With PBE+rVV10L, we obtain for PdNiGeSi [Pmn2$_{1}$, No. 31] (remark: doubtful: it includes the strain energy of another functional's geometry) an enthalpy of formation of -0.40 eV/atom.
With HSE06@PBE, we obtain for tin tetrafluoride [I4/mmm, No. 139] a calculated E$_{g}$ (direct) of 5.841 eV.
Calculations on a freestanding sheet of HfSn$_{2}$SSe$_{5}$ [Cm, No. 8] (1 layer) with DFT-LDA yield an E$_{vac}$ − E$_{VBM}$ of 6.04 eV.
With r2SCAN meta-GGA, we obtain for a Hf$_{3}$C$_{2}$N(001) slab [I4/mmm, No. 139] (6.9 Å film) an average DOS within approximately ±0.2 eV of the Fermi level of 0.195 states/eV per atom.
Calculations on S substituting for Br (site 4 of 12) in NaLiNb2Br12 [Pc] (1 in 24) with DFT-LDA (remark: doubtful: it includes the strain energy of another functional's geometry) yield an energy of substitution of 2.20 eV.
With DFT (PBEsol), we obtain for LaPt$_{2}$GeSi [Pmm2, No. 25] an a-axis lattice constant of 4.323 Å, a lattice parameter b of 4.326 Å, a c of 9.873 Å, a crystallographic density D$_{x}$ of 11.33 g/cc, an average distance from each atom to its closest neighbor of 2.617 Å and a minimum nearest-neighbour distance of 2.428 Å.
Calculations on a freestanding sheet of Ga$_{2}$TeSe [R3m, No. 160] (1 layer) with PBE+D3(BJ) yield a cleaving energy of 0.32 J/m2.
With DFT (PBEsol), we obtain for a Mg$_{2}$CdZnO$_{4}$(110) slab [P4mm, No. 99] (11.1 Å film) (remark: doubtful: it includes the strain energy of another functional's geometry) a γ$_{surf}$ of 0.70 J/m2.
With DFT (PBEsol), we obtain for a sheet of Ta3Br6Cl2 (remark: doubtful: the average over energy may be far from the value at the Fermi level itself, and can even change the other way) an average DOS within approximately ±0.4 eV of the Fermi level of 0.255 states/eV per atom.
Calculations on V$_{Cs}$ (q = 0) in CsHgF$_{3}$ [P4/mmm, No. 123] (under -1.2% of biaxial strain in the (001) plane, 30-atom cell) with DFT (PBEsol) yield a mean outward relaxation of the nearest neighbours around the defect of 0.150 Å and a displacement d$_{max}$ of the most displaced host atom of 0.163 Å.
Calculations on O$_{N}$ (site 2 of 3) in HfZr$_{4}$N$_{5}$ [C2/m, No. 12] (1 in 15) with DFT (PBE) (remark: doubtful: it includes the strain energy of another functional's geometry) yield an energy of substitution of -1.43 eV.
With r2SCAN meta-GGA, we obtain for Ge3SSeTe [Cm] (remark: doubtful: the gap is so narrow that the bands may be crossed or inverted) a calculated E$_{g}$ (direct) of 0.146 eV.
Calculations on a Li$_{3}$Cl$_{2}$I(100) slab [I4/mmm, No. 139] (9.7 Å film) with LAK (remark: doubtful: the cell's symmetry or starting geometry may have kept it from a lower structure) yield an E$_{vac}$ − E$_{CBM}$ of 1.74 eV.
With DFT (PBEsol), we obtain for the (100) surface of MoGeSi [I4mm] (8.2 Å film) a WF of 4.80 eV.
Calculations on AlBN2 [Cm] with PET-OMat-S (machine-learned potential) yield an enthalpy of formation of -1.15 eV/atom.
With DFT (PBEsol), we obtain for a neutral Si vacancy in SiGe5 [I-4m2] (30-atom cell) a mean outward relaxation of the nearest neighbours around the defect of -0.379 Å and a displacement d$_{max}$ of the most displaced host atom of 0.385 Å.